amorphous Al2O3 with 7.2 OH per nm², reaction OH* + aniline → NHPh* + H2O, 1.11 nm² cell, gas at 10 Pa / transition-state theory on optB88-vdW//r2SCAN+rVV10 (remark: r2SCAN+rVV10 missed its lab check on sticking probabilities; one patch of a glass that a learned potential made; the slab has a lower form) / Arrhenius activation energy for reaction from the adsorbed state (250 °C) 1.48 eV / log10 of the forward rate constant from the adsorbed state (s⁻¹) at 250 °C -1.7 / lg(k$_{rev}$/s⁻¹), T = 250 °C 8.2 / log10 of the reactive sticking coefficient at 250 °C -6.3
clean Ru(0001) surface, reaction Hf(OtBu)4 → C16H35HfO4* + H* (by C-H scission; Hf(OtBu)4 = tetrakis(tert-butoxo)hafnium) at a full inhibitor layer of 3-hexyne (bound by hexyne → C6H9* + ½ H2; 3.2 per nm²), less one molecule per cell,, surface cell area 1.57 nm², p = 10 Pa / transition-state theory on rev-vdW-DF2//r2SCAN+rVV10 (remark: not checked against measurements; with estimated vibrations) / Arrhenius activation energy for reaction from the adsorbed state (250 °C) 1.38 eV / log10 of the forward rate constant from the adsorbed state (s⁻¹) at 250 °C -1.9 / lg(k$_{rev}$/s⁻¹), T = 250 °C 5.6 / log10 of the reactive sticking coefficient at 250 °C -16.8
clean W(110) surface, reaction Hf(NMe2)4 → C8H23HfN4* + H* (by C-H scission; Hf(NMe2)4 = tetrakis(dimethylamido)hafnium) at a full inhibitor layer of C6H6 (bound by C6H6 → C6H5* + ½ H2; 2.7 per nm²), surface cell area 1.48 nm², p = 10 Pa / transition-state theory on optB88-vdW//r2SCAN+rVV10 (remark: not checked against measurements; with estimated vibrations) / Arrhenius activation energy for reaction from the adsorbed state (250 °C) 1.36 eV / log10 of the forward rate constant from the adsorbed state (s⁻¹) at 250 °C -4.6 / log10 of the reactive sticking coefficient at 250 °C -14.3
methylated amorphous SiO2 (a model of SiOCH), with 2.8 Si-CH3 and 1.4 OH per nm², reaction [C4H12NSi]* + Ru(tmm)(CO)3 → [C4H12NSi]Ru(tmm)(CO)2* + CO (Ru(tmm)(CO)3 = tricarbonyl(trimethylenemethane)ruthenium) at a full inhibitor layer of bis(dimethylamino)dimethylsilane (bound by SiMe2(NMe2)2 + H* → SiC4H12N* + C2H7N; 0.7 per nm²), 1.45 nm² cell, gas at 10 Pa / transition-state theory on ωB97M-V//r2SCAN+rVV10 (remark: not checked against measurements; an unconfirmed saddle; one patch of a glass that a learned potential made; the slab may have a lower form; with estimated vibrations) / Arrhenius activation energy for reaction from the adsorbed state (250 °C) 1.83 eV / log10 of the forward rate constant from the adsorbed state (s⁻¹) at 250 °C -4.5 / lg(k$_{rev}$/s⁻¹), T = 250 °C 3.2 / log10 of the reactive sticking coefficient at 250 °C -17.2
a-Si$_3$N$_4$ surface bearing 4.3 NH$_2$ groups and 4.3 NH groups per nm², reaction NH2* + Hacac → acac* + NH3 (Hacac = acetylacetone (enol)), surface cell area 1.16 nm², p = 10 Pa / transition-state theory on HSE06-D3(BJ)//r2SCAN+rVV10 (remark: r2SCAN+rVV10 missed its lab check on sticking probabilities; a higher saddle may lie on the way; an upper limit; its edge-sharing tetrahedra may be unusually reactive; one patch of a glass that a learned potential made; the slab has a lower form) / Arrhenius activation energy for reaction from the adsorbed state (250 °C) 0.89 eV / log10 of the forward rate constant from the adsorbed state (s⁻¹) at 250 °C 3.0 / log10 of the reactive sticking coefficient at 250 °C -8.2
clean Co(0001) surface, reaction CoCp2 → Co(C5H5)* + C5H5* (CoCp2 = bis(cyclopentadienyl)cobalt) at a full inhibitor layer of aniline (bound by aniline → C6H6N* + ½ H2; 2.0 per nm²), less one molecule per cell,, surface cell area 1.47 nm², p = 10 Pa / transition-state theory on r2SCAN+rVV10 (remark: not checked against measurements; from a constrained structure, not a true saddle; with estimated vibrations) / Arrhenius activation energy for reaction from the adsorbed state (250 °C) 0.23 eV / log10 of the attempt frequency for reaction from the adsorbed state in s⁻¹ at 250 °C 11.2 / log10 of the forward rate constant from the adsorbed state (s⁻¹) at 250 °C 9.0 / lg(k$_{rev}$/s⁻¹), T = 250 °C -3.7 / log10 of the reactive sticking coefficient at 250 °C 0.0
bare Cu(111), reaction Ru(EtCp)2 → C14H17Ru* + H* (by C-H scission; Ru(EtCp)2 = bis(ethylcyclopentadienyl)ruthenium) at a full inhibitor layer of butylamine (bound by BuNH2 → C4H10N* + ½ H2; 6.1 per nm²), 1.48 nm² cell, gas at 10 Pa / transition-state theory on optB88-vdW//r2SCAN+rVV10 (remark: not checked against measurements; a surface atom is drawn up, over an unknown barrier; an inhibitor lifts off the surface, over an unknown barrier; from a constrained structure, not a true saddle; includes a rearrangement of the surface; with estimated vibrations) / Arrhenius activation energy for reaction from the adsorbed state (250 °C) 2.69 eV / log10 of the forward rate constant from the adsorbed state (s⁻¹) at 250 °C -12.0 / log10 of the reactive sticking coefficient at 250 °C -26.1
clean Mo(110) surface, reaction Mo(cht)(CO)3 → Mo(cht)(CO)3* (between the inhibitors; Mo(cht)(CO)3 = tricarbonyl(cycloheptatriene)molybdenum) at a full inhibitor layer of (dimethylamino)trimethylsilane (bound by SiMe3(NMe2) → SiC5H14N* + ½ H2; 2.0 per nm²), surface cell area 1.54 nm², p = 10 Pa / transition-state theory on optB88-vdW//r2SCAN+rVV10 (remark: not checked against measurements; from a constrained structure, not a true saddle; the inhibitors move aside, over an unknown barrier; the top may be a constrained point on the way into the layer; with estimated vibrations) / Arrhenius activation energy for reaction from the adsorbed state (250 °C) 0.39 eV / log10 of the forward rate constant from the adsorbed state (s⁻¹) at 250 °C 6.3 / lg(k$_{rev}$/s⁻¹), T = 250 °C -24.7 / log10 of the reactive sticking coefficient at 250 °C -5.6
bare TiN(100), reaction [C4H9S]* + MoCp2H2 → H* + [C4H9S]MoH(C5H5)2 (MoCp2H2 = bis(cyclopentadienyl)dihydridomolybdenum) at a full inhibitor layer of butanethiol (bound by BuSH → C4H9S* + ½ H2; 5.6 per nm²), 1.78 nm² cell, gas at 10 Pa / transition-state theory on rev-vdW-DF2//r2SCAN+rVV10 (remark: not checked against measurements; from a constrained structure, not a true saddle; the reference layer relaxed to a lower form; with estimated vibrations) / Arrhenius activation energy for reaction from the adsorbed state (250 °C) 4.61 eV / log10 of the forward rate constant from the adsorbed state (s⁻¹) at 250 °C -32.2 / log10 of the reactive sticking coefficient at 250 °C -46.9
OH-terminated amorphous TiO$_2$ (4.1 OH nm⁻²), reaction O-H* + HfCl4 → O-HfCl3* + HCl at a full inhibitor layer of (dimethylamino)trimethylsilane (bound by SiMe3(NMe2) + H* → SiC3H9* + C2H7N; 3.4 per nm²), less one molecule per cell,, surface cell area 1.46 nm², p = 10 Pa / transition-state theory on ωB97M-V//r2SCAN+rVV10 (remark: not checked against measurements; one patch of a glass that a learned potential made; with estimated vibrations) / Arrhenius activation energy for reaction from the adsorbed state (250 °C) 1.08 eV / log10 of the forward rate constant from the adsorbed state (s⁻¹) at 250 °C 2.7 / lg(k$_{rev}$/s⁻¹), T = 250 °C 9.5 / log10 of the reactive sticking coefficient at 250 °C 0.0
clean Pt(111) surface, reaction Mo(MeCp)(CO)2(NO) → Mo(MeCp)(CO)(NO)* + CO* (Mo(MeCp)(CO)2(NO) = dicarbonyl(methylcyclopentadienyl)(nitrosyl)molybdenum), surface cell area 1.07 nm², p = 10 Pa / transition-state theory on optB88-vdW//r2SCAN+rVV10 (remark: r2SCAN+rVV10 missed its lab check on sticking probabilities; a lower path may exist; its electronic state is in doubt; with estimated vibrations) / Arrhenius activation energy for reaction from the adsorbed state (250 °C) 0.26 eV / log10 of the forward rate constant from the adsorbed state (s⁻¹) at 250 °C 10.5 / lg(k$_{rev}$/s⁻¹), T = 250 °C 1.6 / log10 of the reactive sticking coefficient at 250 °C 0.0
amorphous WO$_3$ with 4.1 OH/nm² (model of the native oxide on W), reaction [C4H9S]* + MoCl5 → Cl* + [C4H9S]MoCl4 at a full inhibitor layer of butanethiol (bound by BuSH + OH* → C4H9S* + H2O; 4.1 per nm²), surface cell area 1.46 nm², p = 10 Pa / transition-state theory on r2SCAN+rVV10 (remark: not checked against measurements; a lower path may exist; an unconfirmed saddle; one patch of a glass that a learned potential made; with estimated vibrations) / Arrhenius activation energy for reaction from the adsorbed state (400 °C) 0.98 eV / log10 of the attempt frequency for reaction from the adsorbed state in s⁻¹ at 400 °C 12.5 / log10 of the forward rate constant from the adsorbed state (s⁻¹) at 400 °C 5.1 / log10 of the reactive sticking coefficient at 400 °C -7.5